Q: What does HSE06, on the structure from r²SCAN+rVV10 give for PbHfS$_3$ (Pnma)?
A: The electronic contribution to the relative permittivity at the HSE06 level is 9.32.

Task: estimate the r2SCAN meta-GGA result for HfTaN (P3m1).
Answer: density 14.50 g cm⁻³, signed distance to the hull of all other phases (positive above) 78 meV/atom, crystal binding energy relative to isolated atoms 7.57 eV atom⁻¹ and density of states at the Fermi level 0.20 per eV per atom

Task: estimate the r2SCAN meta-GGA result for ScMg$_2$AlB$_8$ (P6/mmm).
Answer: density 3.06 g cm⁻³, signed distance to the hull of all other phases (positive above) 17 meV/atom, crystal binding energy relative to isolated atoms 5.40 eV atom⁻¹ and density of states at the Fermi level 0.12 per eV per atom

Task: estimate the HSE06+D3, of the electrons alone, at long wavelengths result for TcP (F$\bar{4}$3m).
Answer: birefringence 0.000 and refractive index (RI) 6.851